1. low-density amorphous structure of InGaZnO4 at 5.53 grams per cubic centimetre, Zn atom (bonded to 5 O; to 4 O without the defect; 2.74 Å from the defect) at interstitial H (charge -1; as a hydroxyl; nearest metals Zn at 2.5 Å, Zn at 2.5 Å, Zn at 2.7 Å, Zn at 3.2 Å and Zn at 3.6 Å): r2SCAN (remark: not checked against measurements; a learned potential made the glass; it may ionize in a larger cell; metals trap two of the electrons, and in HSE06 such forms are almost never as stable as charge +1; includes a lasting rearrangement of the glass; without the cell's charged background, about 0.2 eV higher per unit of positive charge; with the core hole its sign may differ) initial-state Zn 1s core-level binding energy shift relative to the Zn average in the defect-free film -0.68 eV, Zn 1s BE shift (initial state only, same atom, defective minus pristine) -0.30 eV